Task: estimate the ωB97M-V/SMD//B3LYP-D4 with 12 explicit outer waters result for the ligand-exchange equilibrium [Si(C3H2O4)(OH)3]⁻ + C3H4O4 ⇌ [Si(C3H2O4)2(OH)(H2O)]⁻ + H2O in water (ligand, in any protonation state: malonate) (remark: not checked against measurements, and ωB97M-V/SMD's mean absolute error on binding constants is 1.8 log units).
Answer: log10 equilibrium constant (25 °C) 2.9 and standard reaction Gibbs energy at 25 °C -16.5 kJ/mol

Q: What does r²SCAN-D4/SMD//B3LYP-D4 with no outer waters give for [NbO(OH)3(H2O)2](aq) + H3PO4(aq) = [NbO(H2PO4)(OH)2(H2O)2](aq) + H2O (ligand, in any protonation state: phosphate) (remark: not checked against measurements, and ωB97M-V/SMD's mean absolute error on binding constants is 8.1 log units)?
A: The log10 equilibrium constant (25 °C) is 6.3.

Q: What does PBE0-D3(BJ)/SMD//B3LYP-D4 with no outer waters give for the formation of [WO2(C2HO4)(C2H2O4)(OH)(H2O)] from [WO(C2O4)(OH)2(H2O)] and C2H2O4 in aqueous solution (ligand, in any protonation state: oxalate) (remark: not checked against measurements, and ωB97M-V/SMD's mean absolute error on binding constants is 8.1 log units)?
A: The log10 equilibrium constant (25 °C) is -6.9.

Q: What does ωB97M-V/SMD//B3LYP-D4 with 12 explicit outer waters plus a DLPNO-CCSD(T) correction found without them give for the aqueous equilibrium [VOCl(OH)(H2O)3]⁺ + Cl⁻ + H⁺ ⇌ [VOCl2(H2O)3]⁺ + H2O (remark: not checked against measurements, and ωB97M-V/SMD's mean absolute error on binding constants is 1.8 log units)?
A: The log10 equilibrium constant (25 °C) is -3.5.

Task: estimate the ωB97M-V/C-PCM//B3LYP-D4 with no outer waters result for complex formation in water (H4SiO4 + [TiO(OH)4]²⁻ → [Ti(H3SiO4)(OH)5]²⁻) (ligand, in any protonation state: silicate) (remark: not checked against measurements, and ωB97M-V/SMD's mean absolute error on binding constants is 8.1 log units).
Answer: log10 equilibrium constant (25 °C) 7.5

Task: estimate the DLPNO-CCSD(T)/CBS//B3LYP-D4 plus ωB97M-V/SMD solvation with no outer waters result for [TaO(OH)3(H2O)2](aq) + CH4N2O(aq) = [Ta(CH4N2O)(OH)5](aq) + H2O (ligand, in any protonation state: urea) (remark: not checked against measurements, and ωB97M-V/SMD's mean absolute error on binding constants is 8.1 log units).
Answer: log10 equilibrium constant (25 °C) -2.2

Task: estimate the ωB97M-V/SMD//B3LYP-D4 with no outer waters result for the ligand-exchange equilibrium [TeOF3(OH)2]⁻ + HF ⇌ [TeOF4(OH)]⁻ + H2O in water (remark: not checked against measurements, and ωB97M-V/SMD's mean absolute error on binding constants is 8.1 log units).
Answer: log10 equilibrium constant (25 °C) 3.3 and standard reaction Gibbs energy at 25 °C -18.7 kJ/mol

Task: estimate the r²SCAN-D4/SMD//B3LYP-D4 with 12 explicit outer waters result for ligand exchange between [SiO2(OH)2]²⁻ and C2H6O2 in water (yielding [SiO2(C2H5O2)(OH)]²⁻ + H2O) (ligand, in any protonation state: ethylene glycol) (remark: not checked against measurements, and ωB97M-V/SMD's mean absolute error on binding constants is 1.8 log units).
Answer: log10 equilibrium constant (25 °C) 0.4

Q: What does r²SCAN-D4/SMD//B3LYP-D4 with no outer waters give for the aqueous equilibrium [Si(OH)4] + C6H5NO2 ⇌ [Si(C6H4NO2)(OH)3] + H2O (ligand, in any protonation state: picolinate) (remark: not checked against measurements, and ωB97M-V/SMD's mean absolute error on binding constants is 8.1 log units)?
A: The log10 equilibrium constant (25 °C) is -4.7.

Q: What does r²SCAN-D4/SMD//B3LYP-D4 with no outer waters give for the ligand-exchange equilibrium [MoO3F(H2O)]⁻ + HF ⇌ [MoO2F2(OH)]⁻ + H2O in water (remark: not checked against measurements, and ωB97M-V/SMD's mean absolute error on binding constants is 8.1 log units)?
A: The log10 equilibrium constant (25 °C) is 6.0.

Task: estimate the DLPNO-CCSD(T)/CBS//B3LYP-D4 plus ωB97M-V/SMD solvation with no outer waters result for the aqueous equilibrium [TaO(OH)3(H2O)2] + C2H4O2 ⇌ [Ta(C2H3O2)(OH)4(H2O)] + H2O (ligand, in any protonation state: acetate) (remark: not checked against measurements, and ωB97M-V/SMD's mean absolute error on binding constants is 8.1 log units).
Answer: log10 equilibrium constant (25 °C) -0.3

Task: estimate the PBE0-D3(BJ)/SMD//B3LYP-D4 with no outer waters result for [As(OH)3](aq) + H3PO4(aq) = [As(H2PO4)(OH)2](aq) + H2O (ligand, in any protonation state: phosphate) (remark: not checked against measurements, and ωB97M-V/SMD's mean absolute error on binding constants is 8.1 log units).
Answer: log10 equilibrium constant (25 °C) 0.3

Task: estimate the ωB97M-V/SMD//B3LYP-D4 with 12 explicit outer waters result for the aqueous equilibrium [Hf(SO4)(OH)2(H2O)3] + HSO4⁻ + H⁺ ⇌ [Hf(SO4)2(H2O)4] + H2O (ligand, in any protonation state: sulfate) (remark: not checked against measurements, and ωB97M-V/SMD's mean absolute error on binding constants is 1.8 log units).
Answer: log10 equilibrium constant (25 °C) 11.5 and standard reaction Gibbs energy at 25 °C -65.6 kJ/mol

Q: What does LC-ωPBE-D3(BJ)/SMD//B3LYP-D4 with no outer waters give for the ligand-exchange equilibrium [B(HO2)(OH)3]⁻ + H2O2 ⇌ [B(HO2)2(OH)2]⁻ + H2O in water (ligand, in any protonation state: peroxide) (remark: not checked against measurements, and ωB97M-V/SMD's mean absolute error on binding constants is 8.1 log units)?
A: The log10 equilibrium constant (25 °C) is 0.5.

Task: estimate the PBE0-D3(BJ)/SMD//B3LYP-D4 with no outer waters result for the ligand-exchange equilibrium [Ge(OH)5]⁻ + H2O2 ⇌ [Ge(HO2)(OH)4]⁻ + H2O in water (ligand, in any protonation state: peroxide) (remark: not checked against measurements, and ωB97M-V/SMD's mean absolute error on binding constants is 8.1 log units).
Answer: log10 equilibrium constant (25 °C) 1.6

Q: What does ωB97M-V/SMD//B3LYP-D4 with no outer waters give for the aqueous equilibrium [WO3(OH)]⁻ + C6H6O2 ⇌ [WO2(C6H4O2)(OH)(H2O)]⁻ (ligand, in any protonation state: catecholate) (remark: not checked against measurements, and ωB97M-V/SMD's mean absolute error on binding constants is 8.1 log units)?
A: The log10 equilibrium constant (25 °C) is 4.0 and the standard reaction Gibbs energy at 25 °C is -22.8 kJ/mol.

Task: estimate the PBE0-D3(BJ)/SMD//B3LYP-D4 with 12 explicit outer waters result for ligand exchange between [SiO2(OH)2]²⁻ and C6H6O in water (yielding [SiO2(C6H5O)(OH)]²⁻ + H2O) (ligand, in any protonation state: phenolate) (remark: not checked against measurements, and ωB97M-V/SMD's mean absolute error on binding constants is 1.8 log units).
Answer: log10 equilibrium constant (25 °C) -2.8

Q: What does ωB97M-V/SMD//B3LYP-D4 with 12 explicit outer waters plus a DLPNO-CCSD(T) correction found without them give for the H⁺-consuming reaction of aqueous [TaO(OH)4(H2O)]⁻ with Cl⁻ yielding [TaOCl(OH)3(H2O)]⁻ + H2O (remark: not checked against measurements, and ωB97M-V/SMD's mean absolute error on binding constants is 1.8 log units)?
A: The log10 equilibrium constant (25 °C) is 5.3.

Task: estimate the r²SCAN-D4/SMD//B3LYP-D4 with no outer waters result for the aqueous equilibrium [RuO(OH)4] + H2O2 ⇌ [RuO(O2)(OH)2(H2O)] + H2O (ligand, in any protonation state: peroxide) (remark: not checked against measurements, and ωB97M-V/SMD's mean absolute error on binding constants is 8.1 log units; a ligand is largely a radical, so the oxidation state is only formal).
Answer: log10 equilibrium constant (25 °C) -1.0

Task: estimate the PBE0-D3(BJ)/SMD//B3LYP-D4 with no outer waters and a literature proton hydration energy result for the aqueous equilibrium [ReO3(OH)(H2O)] + Cl⁻ + H⁺ ⇌ [ReO3Cl(H2O)2] (remark: not checked against measurements, and ωB97M-V/SMD's mean absolute error on binding constants is 8.1 log units).
Answer: log10 equilibrium constant (25 °C) 2.2

Q: What does PBE0-D3(BJ)/SMD//B3LYP-D4 with 12 explicit outer waters give for the aqueous equilibrium [Sb(OH)3] + C6H6O2 ⇌ [Sb(C6H4O2)(OH)(H2O)] + H2O (ligand, in any protonation state: catecholate) (remark: not checked against measurements, and ωB97M-V/SMD's mean absolute error on binding constants is 1.8 log units)?
A: The log10 equilibrium constant (25 °C) is 2.4.

Q: What does ωB97M-V/C-PCM//B3LYP-D4 with no outer waters give for [RuO(H2O)5]²⁺(aq) + HF(aq) ⇌ [RuF(OH)(H2O)4]²⁺(aq) + H2O (remark: not checked against measurements, and ωB97M-V/SMD's mean absolute error on binding constants is 8.1 log units)?
A: The log10 equilibrium constant (25 °C) is -6.8.

Q: What does ωB97M-V/C-PCM//B3LYP-D4 with no outer waters and a literature proton hydration energy give for the aqueous equilibrium [Zr(OH)4(H2O)2] + HSO3⁻ + H⁺ ⇌ [Zr(SO3)(OH)2(H2O)4] (ligand, in any protonation state: sulfite) (remark: not checked against measurements, and ωB97M-V/SMD's mean absolute error on binding constants is 8.1 log units)?
A: The log10 equilibrium constant (25 °C) is 6.5.

Task: estimate the DLPNO-CCSD(T)/CBS//B3LYP-D4 plus ωB97M-V/SMD solvation with no outer waters result for the aqueous equilibrium [Ti(C2H4NO2)(OH)3(H2O)] + C2H5NO2 ⇌ [Ti(C2H4NO2)2(OH)2] + 2 H2O (ligand, in any protonation state: glycinate) (remark: not checked against measurements, and ωB97M-V/SMD's mean absolute error on binding constants is 8.1 log units).
Answer: log10 equilibrium constant (25 °C) 5.1

Q: What does ωB97M-V/SMD//B3LYP-D4 with 12 explicit outer waters give for [Ta(C2O4)(OH)3(H2O)](aq) + C2H2O4(aq) = [TaO(C2HO4)(C2O4)(H2O)2](aq) + H2O (ligand, in any protonation state: oxalate) (remark: not checked against measurements, and ωB97M-V/SMD's mean absolute error on binding constants is 1.8 log units)?
A: The log10 equilibrium constant (25 °C) is 4.3 and the standard reaction Gibbs energy at 25 °C is -24.5 kJ/mol.

Q: What does r²SCAN-D4/SMD//B3LYP-D4 with no outer waters give for the ligand-exchange equilibrium [MoO3(C2H4NO2)(H2O)]⁻ + C2H5NO2 ⇌ [MoO3(C2H4NO2)(C2H5NO2)]⁻ + H2O in water (ligand, in any protonation state: glycinate) (remark: not checked against measurements, and ωB97M-V/SMD's mean absolute error on binding constants is 8.1 log units)?
A: The log10 equilibrium constant (25 °C) is 1.4.

Task: estimate the r²SCAN-D4/SMD//B3LYP-D4 with 12 explicit outer waters result for [Ge(OH)4](aq) + C4H6O6(aq) = [Ge(C4H4O6)(OH)2(H2O)](aq) + H2O (ligand, in any protonation state: L-tartrate) (remark: not checked against measurements, and ωB97M-V/SMD's mean absolute error on binding constants is 1.8 log units).
Answer: log10 equilibrium constant (25 °C) 4.0

Q: What does ωB97M-V/C-PCM//B3LYP-D4 with no outer waters give for the aqueous equilibrium [MoO2(HPO4)(OH)(H2O)2]⁻ + H3PO4 ⇌ [MoO2(H2PO4)2(OH)(H2O)]⁻ + H2O (ligand, in any protonation state: phosphate) (remark: not checked against measurements, and ωB97M-V/SMD's mean absolute error on binding constants is 8.1 log units)?
A: The log10 equilibrium constant (25 °C) is 6.6.

Q: What does PBE0-D3(BJ)/SMD//B3LYP-D4 with no outer waters give for the ligand-exchange equilibrium [Sb(OH)4]⁻ + HF ⇌ [SbF(OH)3]⁻ + H2O in water (remark: not checked against measurements, and ωB97M-V/SMD's mean absolute error on binding constants is 8.1 log units)?
A: The log10 equilibrium constant (25 °C) is 11.7.

Task: estimate the ωB97M-V/C-PCM//B3LYP-D4 with no outer waters result for [WO(OH)3(H2O)2](aq) + HF(aq) = [WOF(OH)2(H2O)2](aq) + H2O (remark: not checked against measurements, and ωB97M-V/SMD's mean absolute error on binding constants is 8.1 log units).
Answer: log10 equilibrium constant (25 °C) 7.6

Q: What does r²SCAN-D4/SMD//B3LYP-D4 with no outer waters give for the aqueous equilibrium [B(OH)4]⁻ + C6H6O2 ⇌ [B(C6H4O2)(OH)2]⁻ + 2 H2O (ligand, in any protonation state: catecholate) (remark: not checked against measurements, and ωB97M-V/SMD's mean absolute error on binding constants is 8.1 log units)?
A: The log10 equilibrium constant (25 °C) is 7.1.

Task: estimate the ωB97M-V/SMD//B3LYP-D4 with no outer waters result for the aqueous equilibrium [B(OH)4]⁻ + H3PO4 ⇌ [B(HPO4)(OH)2]⁻ + 2 H2O (ligand, in any protonation state: phosphate) (remark: not checked against measurements, and ωB97M-V/SMD's mean absolute error on binding constants is 8.1 log units).
Answer: log10 equilibrium constant (25 °C) 12.2 and standard reaction Gibbs energy at 25 °C -69.5 kJ/mol